Relaxed structures from a DFT study of SiH adsorbed on Si-terminated Mo3Si(110) precovered with 17.7 F per nm²

They can include metastable forms and reference structures, such as a clean host or a free molecule. Learned potentials proposed many of the starting structures, and made any amorphous part.

A slab (F24HMo48Si25), relaxed in rev-vdW-DF2 with the first 32 atoms held:
98
Lattice="11.9807 0 0 -3.9936 11.2955 0 0 0 22.5" pbc="T T F"
Si 5.99 0 6
Si 9.984 1.412 6
Si 1.997 2.824 6
Si 5.99 4.236 6
Si -1.997 5.648 6
Si 1.997 7.06 6
Si 5.99 8.472 6
Si -1.997 9.884 6
Mo 0.499 0.706 6.865
Mo 3.494 0.706 6.865
Mo -0.499 3.53 6.865
Mo 8.486 3.53 6.865
Mo 4.493 6.354 6.865
Mo 7.488 6.354 6.865
Mo 0.499 9.178 6.865
Mo 3.494 9.178 6.865
Mo 7.987 0.706 7.729
Mo 5.99 2.118 7.729
Mo 3.994 3.53 7.729
Mo 1.997 4.942 7.729
Mo 0 6.354 7.729
Mo -1.997 7.766 7.729
Mo 7.987 9.178 7.729
Mo 5.99 10.589 7.729
Mo 1.498 2.118 8.594
Mo 10.483 2.118 8.594
Mo 6.489 4.942 8.594
Mo 9.485 4.942 8.594
Mo 2.496 7.766 8.594
Mo 5.491 7.766 8.594
Mo -1.498 10.589 8.594
Mo 1.498 10.589 8.594
Si 4.008 1.42 9.421
Si 8.011 2.816 9.411
Si 0.011 4.253 9.415
Si 3.991 5.628 9.424
Si 7.965 7.068 9.425
Si 3.992 9.905 9.421
Si 7.982 11.276 9.416
Si 0.01 8.489 9.451
Mo -1.461 6.4 10.324
Mo 9.461 0.646 10.376
Mo 6.554 0.779 10.398
Mo 5.435 3.472 10.385
Mo 2.529 3.575 10.381
Mo 1.464 6.299 10.393
Mo -2.536 9.123 10.366
Mo 6.529 9.212 10.378
Mo 7.99 4.962 10.984
Mo -0.04 2.137 11.057
Mo 3.998 7.733 11.073
Mo -0.024 10.651 11.1
Mo 1.943 0.731 11.181
Mo 10.021 3.604 11.214
Mo 5.95 6.307 11.235
Mo 2.035 9.155 11.166
Mo 7.593 2.409 11.927
Mo 4.38 1.967 11.993
Mo 0.462 4.762 11.995
Mo 3.547 5.088 11.999
Mo 8.513 7.583 11.975
Mo -0.466 7.855 11.977
Mo 4.52 10.309 11.976
Mo 7.502 10.813 11.961
Si 6.221 0.054 12.737
Si 10.124 2.018 13.197
F 7.929 5.007 13.204
Si 2.276 7.568 13.222
Si -1.992 10.487 13.212
Si 1.789 2.123 13.278
Si 5.838 7.752 13.29
Si 0.661 9.703 13.262
F 10.271 0.378 13.609
F 6.391 3.26 13.564
F 1.59 3.771 13.62
Si 9.941 4.834 13.592
Si 6.085 4.928 13.57
F -2.267 6.502 13.615
F -1.92 8.793 13.576
F 5.581 9.385 13.662
F 2.651 6.027 13.783
F 0.651 7.21 13.819
F 3.497 10.919 13.825
F 5.511 1.012 13.919
F 8.536 2.003 13.853
F 3.379 2.253 13.891
F 4.455 4.538 13.901
F 7.427 7.852 13.904
F -3.587 10.413 13.879
F -0.413 5.028 13.995
F 10.848 2.527 14.537
F 2.772 8.341 14.549
F 1.118 1.589 14.624
F 5.071 7.245 14.607
F -1.278 10.921 14.602
H 0.688 9.612 14.737
F 9.403 4.507 15.058
F 6.472 5.232 15.089

A slab (F24HMo48Si25), relaxed in rev-vdW-DF2 with the first 32 atoms held:
98
Lattice="11.9807 0 0 -3.9936 11.2955 0 0 0 22.5" pbc="T T F"
Si 5.99 0 6
Si 9.984 1.412 6
Si 1.997 2.824 6
Si 5.99 4.236 6
Si -1.997 5.648 6
Si 1.997 7.06 6
Si 5.99 8.472 6
Si -1.997 9.884 6
Mo 0.499 0.706 6.865
Mo 3.494 0.706 6.865
Mo -0.499 3.53 6.865
Mo 8.486 3.53 6.865
Mo 4.493 6.354 6.865
Mo 7.488 6.354 6.865
Mo 0.499 9.178 6.865
Mo 3.494 9.178 6.865
Mo 7.987 0.706 7.729
Mo 5.99 2.118 7.729
Mo 3.994 3.53 7.729
Mo 1.997 4.942 7.729
Mo 0 6.354 7.729
Mo -1.997 7.766 7.729
Mo 7.987 9.178 7.729
Mo 5.99 10.589 7.729
Mo 1.498 2.118 8.594
Mo 10.483 2.118 8.594
Mo 6.489 4.942 8.594
Mo 9.485 4.942 8.594
Mo 2.496 7.766 8.594
Mo 5.491 7.766 8.594
Mo -1.498 10.589 8.594
Mo 1.498 10.589 8.594
Si 3.994 1.405 9.428
Si 7.97 2.829 9.424
Si 0.003 4.246 9.386
Si 3.987 5.624 9.402
Si -0.025 8.482 9.416
Si 4.009 9.864 9.432
Si -3.979 11.271 9.443
Si 8.003 7.063 9.459
Mo 9.447 0.637 10.342
Mo 1.457 6.287 10.349
Mo 6.532 0.765 10.373
Mo 5.471 3.482 10.38
Mo 2.547 3.575 10.358
Mo -1.466 6.428 10.399
Mo -2.55 9.139 10.394
Mo 6.501 9.232 10.403
Mo -0.025 2.11 11.025
Mo 9.936 3.493 10.957
Mo 6.011 6.383 11.049
Mo 2.002 9.167 10.999
Mo 3.934 7.668 11.123
Mo 1.968 0.771 11.217
Mo 0.03 10.612 11.166
Mo 7.988 4.934 11.274
Mo 0.38 4.793 11.887
Mo 4.355 2.007 11.964
Mo 7.673 2.116 12.007
Mo 3.636 5.047 11.96
Mo -0.329 7.878 11.952
Mo 4.36 10.546 11.966
Mo 8.27 7.735 12.124
Mo 7.543 10.762 12.119
F 10.899 2.947 12.732
Si -1.891 10.015 12.928
Si 5.776 8.08 13.007
F 2.187 9.124 13.212
Si 9.441 5.228 13.336
Si 1.825 2.233 13.374
Si 6.708 4.582 13.419
Si 2.691 7.336 13.511
Si 1.213 10.934 13.484
F 6.868 0.032 13.614
F 3.314 3.065 13.603
F 5.063 4.668 13.64
F -0.88 5.507 13.57
F 1.006 7.138 13.612
F 8.96 1.438 13.749
F 1.04 3.701 13.69
F -1.189 8.484 13.741
F 4.904 9.431 13.732
F 4.842 1.242 13.944
F 6.821 2.946 13.865
F 2.826 5.644 13.864
Si 7.82 9.334 14.022
Si 10.43 0.65 14.143
F 9.027 6.673 14.053
F 5.629 7.261 14.407
F -1.717 10.636 14.429
F 9.363 4.16 14.528
F 7.067 5.199 14.848
F 1.758 1.673 14.856
F 11.197 1.8 14.941
F 0.894 10.3 14.911
F 3.07 7.762 14.998
F 5.863 11.087 15.382
H 7.918 9.086 15.486

A slab (F24HMo48Si25), relaxed in rev-vdW-DF2 with the first 32 atoms held:
98
Lattice="11.9807 0 0 -3.9936 11.2955 0 0 0 22.5" pbc="T T F"
Si 5.99 0 6
Si 9.984 1.412 6
Si 1.997 2.824 6
Si 5.99 4.236 6
Si -1.997 5.648 6
Si 1.997 7.06 6
Si 5.99 8.472 6
Si -1.997 9.884 6
Mo 0.499 0.706 6.865
Mo 3.494 0.706 6.865
Mo -0.499 3.53 6.865
Mo 8.486 3.53 6.865
Mo 4.493 6.354 6.865
Mo 7.488 6.354 6.865
Mo 0.499 9.178 6.865
Mo 3.494 9.178 6.865
Mo 7.987 0.706 7.729
Mo 5.99 2.118 7.729
Mo 3.994 3.53 7.729
Mo 1.997 4.942 7.729
Mo 0 6.354 7.729
Mo -1.997 7.766 7.729
Mo 7.987 9.178 7.729
Mo 5.99 10.589 7.729
Mo 1.498 2.118 8.594
Mo 10.483 2.118 8.594
Mo 6.489 4.942 8.594
Mo 9.485 4.942 8.594
Mo 2.496 7.766 8.594
Mo 5.491 7.766 8.594
Mo -1.498 10.589 8.594
Mo 1.498 10.589 8.594
Si 4.003 1.432 9.409
Si 7.982 2.803 9.393
Si 0.013 4.254 9.398
Si 3.98 5.633 9.408
Si 8 7.087 9.434
Si 4.021 9.873 9.437
Si -3.981 11.266 9.443
Si -0.024 8.434 9.475
Mo 9.449 0.629 10.384
Mo 6.548 0.758 10.389
Mo 5.465 3.46 10.382
Mo 2.56 3.605 10.36
Mo 1.456 6.331 10.383
Mo -1.536 6.358 10.405
Mo -2.54 9.126 10.396
Mo 6.524 9.246 10.41
Mo -0.049 2.109 11.008
Mo 9.909 3.53 10.989
Mo 5.999 6.345 11.002
Mo 0.006 10.614 11.035
Mo 7.917 4.879 11.091
Mo 3.941 7.737 11.135
Mo 1.981 9.267 11.079
Mo 1.994 0.805 11.169
Mo 0.403 4.832 11.945
Mo 4.452 1.926 11.965
Mo 7.736 2.193 11.989
Mo 3.678 5.059 11.97
Mo -0.482 7.706 12.041
Mo 4.415 10.436 12.014
Mo 8.258 7.706 12.067
Mo 7.635 10.822 12.147
F -0.871 3.085 12.722
Si 5.813 7.962 12.989
Si -1.901 10.357 13.017
Si 1.708 10.643 13.275
Si 1.985 2.049 13.388
F 1.671 3.709 13.378
Si 6.808 4.577 13.398
Si 2.766 7.461 13.367
F 8.911 1.308 13.645
F 5.124 4.475 13.612
F 1.114 7.533 13.63
F 5.455 0.979 13.661
F -1.249 8.931 13.705
F 5.237 9.394 13.769
F 7.041 2.97 13.916
F 2.947 5.869 13.91
F 3.265 10.782 13.896
F 3.536 2.373 13.954
F 9.698 4.782 14.047
F 0.055 5.278 13.985
Si -1.467 6.183 14.004
F 8.945 7.047 13.992
Si 7.818 9.399 14.008
Si 10.478 0.787 14.164
F 5.561 7.103 14.349
F -1.398 11.141 14.377
F 1.018 10.018 14.568
F 3.16 8.208 14.72
F 1.22 1.791 14.757
F 7.2 5.239 14.786
F 10.795 2.116 14.987
F 6.037 11.135 15.397
F -1.176 6.715 15.484
H 7.966 9.079 15.455

A slab (F24HMo48Si25), relaxed in rev-vdW-DF2 with the first 32 atoms held:
98
Lattice="11.9807 0 0 -3.9936 11.2955 0 0 0 22.5" pbc="T T F"
Si 5.99 0 6
Si 9.984 1.412 6
Si 1.997 2.824 6
Si 5.99 4.236 6
Si -1.997 5.648 6
Si 1.997 7.06 6
Si 5.99 8.472 6
Si -1.997 9.884 6
Mo 0.499 0.706 6.865
Mo 3.494 0.706 6.865
Mo -0.499 3.53 6.865
Mo 8.486 3.53 6.865
Mo 4.493 6.354 6.865
Mo 7.488 6.354 6.865
Mo 0.499 9.178 6.865
Mo 3.494 9.178 6.865
Mo 7.987 0.706 7.729
Mo 5.99 2.118 7.729
Mo 3.994 3.53 7.729
Mo 1.997 4.942 7.729
Mo 0 6.354 7.729
Mo -1.997 7.766 7.729
Mo 7.987 9.178 7.729
Mo 5.99 10.589 7.729
Mo 1.498 2.118 8.594
Mo 10.483 2.118 8.594
Mo 6.489 4.942 8.594
Mo 9.485 4.942 8.594
Mo 2.496 7.766 8.594
Mo 5.491 7.766 8.594
Mo -1.498 10.589 8.594
Mo 1.498 10.589 8.594
Si 3.997 1.416 9.428
Si 7.988 2.809 9.395
Si 0.011 4.254 9.393
Si 3.983 5.63 9.41
Si 8.003 7.086 9.437
Si 4.025 9.873 9.427
Si -3.982 11.263 9.437
Si -0.041 8.454 9.471
Mo 9.454 0.65 10.358
Mo 6.544 0.76 10.377
Mo 5.474 3.453 10.384
Mo 2.564 3.594 10.365
Mo 1.463 6.318 10.378
Mo -1.526 6.364 10.413
Mo -2.537 9.131 10.399
Mo 6.511 9.24 10.406
Mo -0.051 2.111 11
Mo 9.913 3.538 11.004
Mo 6.001 6.338 11.016
Mo 2.002 9.195 10.991
Mo 7.924 4.878 11.089
Mo 3.94 7.728 11.146
Mo 0.051 10.616 11.146
Mo 1.981 0.803 11.16
Mo 0.417 4.834 11.942
Mo 4.448 1.971 11.995
Mo 7.748 2.127 11.986
Mo 3.697 5.027 11.975
Mo -0.464 7.733 12.039
Mo 4.435 10.491 12.004
Mo 8.269 7.694 12.062
Mo 7.591 10.802 12.129
F -0.823 3.101 12.718
Si 5.83 7.99 12.994
Si -1.935 10.335 12.994
Si 1.889 2.019 13.376
F 1.7 3.705 13.365
Si 6.87 4.559 13.409
Si 2.83 7.442 13.438
Si 1.252 10.804 13.355
F 5.186 4.344 13.62
F 1.178 7.665 13.627
F 2.856 10.384 13.61
F 8.707 0.787 13.66
F -1.276 8.932 13.73
F 5.56 1.124 13.759
F 5.157 9.391 13.785
F 7.255 2.98 13.933
F 2.95 5.832 13.919
F 3.419 2.238 14.023
F 0.123 5.333 13.979
Si -1.426 6.206 14.002
F 8.966 7.03 13.982
Si 7.806 9.363 13.989
Si 10.421 0.675 14.148
F 9.767 4.792 14.058
F 5.568 7.093 14.331
F -1.652 11.132 14.418
F 0.962 1.83 14.666
F 10.4 2.119 14.825
F 7.208 5.25 14.798
F 3.201 8.105 14.838
F 0.745 10.268 14.766
H 8.008 9.049 15.429
F -1.142 6.742 15.482
F 6.237 11.067 15.478

A slab (F24HMo48Si25), relaxed in rev-vdW-DF2 with the first 32 atoms held:
98
Lattice="11.9807 0 0 -3.9936 11.2955 0 0 0 22.5" pbc="T T F"
Si 5.99 0 6
Si 9.984 1.412 6
Si 1.997 2.824 6
Si 5.99 4.236 6
Si -1.997 5.648 6
Si 1.997 7.06 6
Si 5.99 8.472 6
Si -1.997 9.884 6
Mo 0.499 0.706 6.865
Mo 3.494 0.706 6.865
Mo -0.499 3.53 6.865
Mo 8.486 3.53 6.865
Mo 4.493 6.354 6.865
Mo 7.488 6.354 6.865
Mo 0.499 9.178 6.865
Mo 3.494 9.178 6.865
Mo 7.987 0.706 7.729
Mo 5.99 2.118 7.729
Mo 3.994 3.53 7.729
Mo 1.997 4.942 7.729
Mo 0 6.354 7.729
Mo -1.997 7.766 7.729
Mo 7.987 9.178 7.729
Mo 5.99 10.589 7.729
Mo 1.498 2.118 8.594
Mo 10.483 2.118 8.594
Mo 6.489 4.942 8.594
Mo 9.485 4.942 8.594
Mo 2.496 7.766 8.594
Mo 5.491 7.766 8.594
Mo -1.498 10.589 8.594
Mo 1.498 10.589 8.594
Si 4.005 1.407 9.409
Si 8.001 2.793 9.411
Si 0.009 4.264 9.419
Si 3.963 5.659 9.41
Si 7.997 7.103 9.382
Si 3.981 9.904 9.44
Si -3.977 11.265 9.419
Si -0.007 8.484 9.45
Mo 5.426 3.478 10.34
Mo 2.499 3.576 10.322
Mo -1.455 6.386 10.348
Mo 9.422 0.634 10.412
Mo 6.533 0.825 10.446
Mo 1.481 6.301 10.418
Mo -2.534 9.113 10.437
Mo 6.524 9.254 10.399
Mo -0.039 2.111 11.007
Mo 7.963 4.951 10.967
Mo 5.998 6.316 10.979
Mo 2.034 9.172 11.121
Mo -0.035 10.649 11.109
Mo 1.984 0.786 11.206
Mo 9.999 3.585 11.171
Mo 4.048 7.762 11.196
Mo 8.338 7.436 11.936
Mo 4.304 2.126 12.011
Mo 0.458 4.738 12.022
Mo 3.579 4.989 11.965
Mo -0.38 7.839 11.997
Mo 4.43 10.395 12.04
Mo 7.566 10.813 11.978
Mo 7.581 2.606 12.074
Si 6.023 0.169 12.721
Si -2.011 9.93 12.966
Si 10.085 1.819 13.052
F 5.438 5.257 13.24
Si 2.407 7.381 13.176
Si 0.726 9.627 13.287
F 3.798 3.518 13.405
Si 9.855 4.713 13.447
Si 5.357 7.878 13.426
F 9.196 6.239 13.609
F 10.332 0.238 13.651
Si 1.798 1.745 13.693
F 1.268 3.353 13.691
F 0.794 6.96 13.689
F 7.028 7.753 13.661
F -1.736 8.349 13.709
F 8.388 9.879 13.726
F 2.844 5.853 13.837
F 3.264 11.028 13.83
F 5.302 1.198 13.855
F 8.564 1.837 13.867
F 5.256 9.462 13.922
Si 6.527 4.139 13.986
F -0.6 5.09 13.998
F 10.87 2.498 14.286
F -1.371 10.628 14.311
F 2.714 8.231 14.526
F 0.68 0.992 14.555
F 2.931 1.824 14.821
F 9.25 4.158 14.82
F 4.989 7.176 14.811
H 0.741 9.564 14.767
F 7.158 5.328 14.852
F 5.722 3.376 15.132

A slab (F24HMo48Si25), relaxed in rev-vdW-DF2 with the first 32 atoms held:
98
Lattice="11.9807 0 0 -3.9936 11.2955 0 0 0 22.5" pbc="T T F"
Si 5.99 0 6
Si 9.984 1.412 6
Si 1.997 2.824 6
Si 5.99 4.236 6
Si -1.997 5.648 6
Si 1.997 7.06 6
Si 5.99 8.472 6
Si -1.997 9.884 6
Mo 0.499 0.706 6.865
Mo 3.494 0.706 6.865
Mo -0.499 3.53 6.865
Mo 8.486 3.53 6.865
Mo 4.493 6.354 6.865
Mo 7.488 6.354 6.865
Mo 0.499 9.178 6.865
Mo 3.494 9.178 6.865
Mo 7.987 0.706 7.729
Mo 5.99 2.118 7.729
Mo 3.994 3.53 7.729
Mo 1.997 4.942 7.729
Mo 0 6.354 7.729
Mo -1.997 7.766 7.729
Mo 7.987 9.178 7.729
Mo 5.99 10.589 7.729
Mo 1.498 2.118 8.594
Mo 10.483 2.118 8.594
Mo 6.489 4.942 8.594
Mo 9.485 4.942 8.594
Mo 2.496 7.766 8.594
Mo 5.491 7.766 8.594
Mo -1.498 10.589 8.594
Mo 1.498 10.589 8.594
Si 11.956 0.031 9.438
Si 4.009 1.421 9.429
Si 7.994 2.814 9.434
Si 3.963 5.619 9.394
Si 8.001 7.066 9.411
Si 3.989 9.911 9.392
Si 0.025 4.205 9.453
Si 0.02 8.474 9.49
Mo -2.535 9.138 10.31
Mo 6.555 9.266 10.291
Mo 9.435 0.651 10.4
Mo 6.492 0.776 10.37
Mo 2.54 3.548 10.402
Mo 5.461 3.528 10.385
Mo 1.477 6.273 10.373
Mo -1.448 6.385 10.38
Mo 1.967 0.628 11.047
Mo 7.962 4.961 11.021
Mo 6.001 6.362 11.016
Mo 4.018 7.76 11.035
Mo 9.979 3.629 11.06
Mo -0.027 10.582 11.129
Mo 2.033 9.196 11.219
Mo -0.043 2.103 11.253
Mo 4.466 2.091 12.031
Mo 7.397 2.244 12.015
Mo 0.519 4.805 12.024
Mo 3.593 5.108 11.963
Mo 8.353 7.734 12.041
Mo -0.567 7.851 12.05
Mo 4.444 10.345 11.951
Mo 7.547 10.618 12.131
Si 5.911 8.346 12.674
Si -2.008 9.921 12.812
F 4.674 0.057 13.166
F 9.57 4.59 13.171
Si 2.139 7.773 13.295
Si 10.543 1.966 13.374
Si 1.363 2.07 13.371
F 2.194 6.054 13.481
F 2.973 1.781 13.65
F 8.883 2.118 13.591
Si 2.326 10.784 13.567
Si -1.873 6.162 13.734
F 6.667 1.128 13.824
F 8.384 6.413 13.817
F 4.994 2.905 13.92
F 1.483 3.651 13.879
F 7.05 3.949 13.944
F -0.306 5.346 13.877
F 10.546 0.415 13.97
F 4.476 5.121 14.022
F 0.642 7.853 14.043
F 4.052 10.544 14.008
Si 7.804 9.129 14.066
F -1.534 10.117 14.366
F 3.151 8.002 14.519
F 6.02 8.44 14.464
F 0.91 1.277 14.695
F 10.882 2.833 14.682
Si 5.704 4.287 14.81
F 1.818 10.29 14.996
F -1.799 6.413 15.319
F 6.273 5.642 15.455
H 8.224 9.039 15.483
F 5.399 3.495 16.148

A slab (F24Mo48Si24), relaxed in rev-vdW-DF2 with the first 32 atoms held:
96
Lattice="11.9807 0 0 -3.9936 11.2955 0 0 0 22.5" pbc="T T F"
Si 5.99 0 6
Si 9.984 1.412 6
Si 1.997 2.824 6
Si 5.99 4.236 6
Si -1.997 5.648 6
Si 1.997 7.06 6
Si 5.99 8.472 6
Si -1.997 9.884 6
Mo 0.499 0.706 6.865
Mo 3.494 0.706 6.865
Mo -0.499 3.53 6.865
Mo 8.486 3.53 6.865
Mo 4.493 6.354 6.865
Mo 7.488 6.354 6.865
Mo 0.499 9.178 6.865
Mo 3.494 9.178 6.865
Mo 7.987 0.706 7.729
Mo 5.99 2.118 7.729
Mo 3.994 3.53 7.729
Mo 1.997 4.942 7.729
Mo 0 6.354 7.729
Mo -1.997 7.766 7.729
Mo 7.987 9.178 7.729
Mo 5.99 10.589 7.729
Mo 1.498 2.118 8.594
Mo 10.483 2.118 8.594
Mo 6.489 4.942 8.594
Mo 9.485 4.942 8.594
Mo 2.496 7.766 8.594
Mo 5.491 7.766 8.594
Mo -1.498 10.589 8.594
Mo 1.498 10.589 8.594
Si 3.996 1.429 9.396
Si 7.967 2.812 9.383
Si 0.023 4.263 9.419
Si 3.966 5.632 9.409
Si 7.997 7.084 9.388
Si 4.024 9.875 9.428
Si -3.963 11.265 9.445
Si -0.026 8.452 9.456
Mo 9.453 0.657 10.385
Mo 6.559 0.769 10.396
Mo 5.455 3.471 10.367
Mo 2.537 3.6 10.393
Mo 1.462 6.347 10.402
Mo -1.513 6.374 10.427
Mo 6.524 9.249 10.415
Mo -2.567 9.079 10.45
Mo -0.052 2.102 11.039
Mo 9.909 3.535 10.961
Mo 5.992 6.341 10.989
Mo 0.024 10.608 11.017
Mo 7.942 4.914 11.071
Mo 3.948 7.734 11.148
Mo 2.011 9.298 11.115
Mo 2.008 0.775 11.194
Mo 4.471 1.911 11.928
Mo 7.71 2.268 11.981
Mo 0.526 4.745 11.993
Mo 3.621 5.085 11.995
Mo 4.471 10.421 11.989
Mo 8.338 7.476 12.08
Mo -0.437 7.751 12.073
Mo 7.47 10.934 12.088
F -0.978 3.274 12.727
Si -2.089 10.045 12.709
Si 5.788 7.996 12.898
Si 1.907 10.619 13.309
Si 2.122 1.891 13.426
Si 6.782 4.671 13.373
Si 2.791 7.483 13.357
F 5.496 0.934 13.622
F 5.102 4.698 13.608
F 5.844 9.531 13.643
F 1.402 3.357 13.677
F 1.154 7.607 13.695
F 8.999 1.867 13.763
F -1.071 9.314 13.789
F 3.653 2.537 13.854
F 6.849 3.041 13.853
F 2.888 5.882 13.937
F -3.307 10.28 13.879
F 3.494 10.897 13.897
Si -1.22 6.302 14.038
F 8.451 7.677 13.968
Si 10.39 0.97 14.128
F 9.671 5.13 14.123
F 0.144 5.306 14.127
F 5.674 7.254 14.326
F 3.301 8.255 14.662
F 1.26 10.057 14.654
F 1.878 1.128 14.806
F 7.227 5.278 14.767
F -0.696 2.046 14.904
F 9.826 0.097 15.342
F -1.196 6.993 15.469
